Simulation summary

Task: estimate the harmonic transition-state theory on optB88-vdW//rev-vdW-DF2 result for N2H4* → 2 NH2* on NH-precovered Ru(0001) (5.9 NH/nm²) (periodic surface cell of 1.02 square nanometres) (remark: the same calculation in rev-vdW-DF2 missed its lab check on clean surfaces' barriers).
Answer: log10 of the forward rate constant in s⁻¹ (200 °C) 11.0, log10 of the forward rate constant in s⁻¹ (300 °C) 11.4 and log10 of the forward rate constant in s⁻¹ (400 °C) 11.7